compound; system; theory; remark; computed mean energy of the second-lowest impurity band in the gap (above the valence band edge) [eV]; computed bottom of the second-lowest impurity band in the gap (above the valence band edge) [eV]; computed top of the second-lowest impurity band in the gap (above the valence band edge) [eV]; filling of the second-lowest impurity band in the gap [%]; share on Sn of the second-lowest impurity band in the gap [%]; share on Sn's neighbors of the second-lowest impurity band in the gap [%]
Sn-doped 3C-SiC (F-43m) with 3.7% of the C sites substituted (1.8×10²¹ cm⁻³); neutral dopants in a periodic supercell, undoped r2SCAN lattice parameters, without SOC; HSE06 on r²SCAN geometries; "not checked against measurements; the valence band edge is ill-defined"; 1.22; 0.79; 1.54; 100; 33; 21